Simulation summary

At the BEEF-vdW level, a neutral native O interstitial in orthorhombic PbFe2HfO6 [Amm2] (30-site supercell, all Δμ = 0 relative to the elemental phases) (remark: not the ground state; doubtful: it includes the strain energy of another functional's geometry) shows a formation energy of 0.5 eV. According to HSE06, neutral Ti on the Mo site (next to 3 Co, 10 Mo and 1 Ti) in monoclinic TiMo6Co [C2/m] (24-site supercell, all Δμ = 0 relative to the elemental phases) (remark: doubtful: it includes the strain energy of another functional's geometry) has a formation energy of -0.7 eV.